Computed values

1. In4SbAs3 (P-43m): DFT-PBEsol volume 29.8 Å3/atom
2. Ni4GeSi3 (R3), -1.2% uniaxial strain along [1-100]: DFT-PBE calculated band-gap energy 0.00 eV